DFT results

## Ta4VN5 (P-6m2)
r2SCAN results
crystal density: 13.47 g/cm³
average nearest-neighbour interatomic distance: 2.190 Å
lattice parameter along the a axis: 2.911 Å
c: 14.19 Å
mean distance d_avg of the 6 nearest atoms from the V site: 2.131 Å

## ReMoSe4 (P-6m2)
PBE+D3(BJ) results
crystal density: 8.522 g/cm³
average nearest-neighbour interatomic distance: 2.527 Å
lattice parameter along the a axis: 3.264 Å
c: 12.63 Å
mean distance d_avg of the 6 nearest atoms from the Re site: 2.526 Å

## In3GaN4 (P3m1)
PBEsol results
crystal density: 6.747 g/cm³
average nearest-neighbour interatomic distance: 2.072 Å
lattice parameter along the a axis: 3.448 Å
c: 11.24 Å
mean distance d_avg of the 4 nearest atoms from the Ga site: 2.032 Å

## Heusler MnNi2Ge (Fm-3m), ε_[001] = +1.5%, uniaxial
PBEsol results
crystal density: 8.718 g/cm³
average nearest-neighbour interatomic distance: 2.475 Å
minimum first-shell distance around Ge: 2.475 Å
longest Ge–X distance (X = first-shell neighbor): 2.475 Å
mean transverse normal strain: -0.751 %

## HfSi (Cmmm)
PBE results
crystal density: 9.679 g/cm³
average nearest-neighbour interatomic distance: 2.720 Å
lattice parameter along the a axis: 3.893 Å
b lattice parameter: 4.792 Å
c: 3.800 Å
mean distance d_avg of the 12 nearest atoms from the Hf site: 2.955 Å
measured: HfSi (FeB type, Pnma): density 10.27 g/cm³

## MgCu2-type CaAl2
PBEsol results
crystal density: 2.487 g/cm³
average nearest-neighbour interatomic distance: 2.972 Å
lattice parameter along the a axis: 7.949 Å
mean distance d_avg of the 16 nearest atoms from the Ca site: 3.332 Å
measured: density 2.405 g/cm³ (X-ray density), a = 8.04 Å (C15 (Cu2Mg type), diffraction)

## InPd6Au (P4/mmm)
PBEsol results
crystal density: 12.84 g/cm³
average nearest-neighbour interatomic distance: 2.783 Å
lattice parameter along the a axis: 3.962 Å
c: 7.825 Å
mean distance d_avg of the 12 nearest atoms from the In site: 2.791 Å

## Zn2GaAl3O8 (Cm)
PBE results
crystal density: 4.724 g/cm³
average nearest-neighbour interatomic distance: 1.919 Å
lattice parameter along the a axis: 17.26 Å
b lattice parameter: 3.108 Å
c: 5.394 Å
angle β between the conventional lattice vectors a and c: 95.96 degrees